Simulation summary

formula & space group & case & functional & calculated bandgap energy [eV] & measured \\
\hline
CaCoNiSi2 & P42/mmc & - & HSE12 & 0.00 & - \\
SrTaH$_7$ & P2$_1$/m, no. 11 & - & PBEsol & 1.09 & - \\
Zr$_5$FeZn$_4$ & P4/mmm, no. 123 & - & HSE06 & 0.00 & - \\
Hg$_3$ZrSe$_2$Br$_6$ & P2$_1$/c, no. 14 & - & HSE06 & 3.09 & - \\
CaPbSn2O6 & P4/mmm & - & HSE06@PBE & 3.38 & - \\
NiF3 & Pm-3m & on the lattice of TiF3 & PBEsol & 0.00 & - \\
Cu$_2$HgGeS$_2$Se$_2$ & Fmm2, no. 42 & - & LAK & 0.39 & - \\
Ti$_2$InC & R3m, no. 160 & - & HSE06 & 0.00 & Ti2InC (P63/mmc): band gap 0 eV (a metal, no gap) \\